HSE06-D3(BJ)//r²SCAN+rVV10 predicts that the etch step (*O)SiF3 + F2(g) → *OF + SiF4(g) (F2 breaking the last Si-O back bond; once the site has reacted with 1 HF) on α-quartz SiO2(0001) with 9.7 geminal silanols per nm² (1.44 nm² cell) has a theoretical gap between the highest occupied and lowest unoccupied levels of the thin slab before reaction, including surface states of 7.45 eV, a slab HOMO energy vs. vacuum before the reaction step of -9.12 eV, a lowest unoccupied orbital energy of the initial slab on the absolute vacuum scale of -1.67 eV, a theoretical E$_g$ (thin slab with surface states, after the step, any gaseous product desorbed) of 5.89 eV, a vacuum-referenced energy of the slab's highest occupied state after reaction and desorption of any volatile product of -9.05 eV and a lowest unoccupied orbital energy ε$_{LUMO}$ of the slab relative to E$_{vac}$ (post-step, any volatile product removed) of -3.16 eV.